Mg3SnSe4 (#121) was studied in PET-MAD-S 1.6 (machine-learned potential), where its formation energy equals -1.09 eV/atom. Y2Fe3Al (10-10) (#194) (film thickness 4.5 Å) was studied in hybrid DFT (HSE06), where its work function equals 2.64 eV.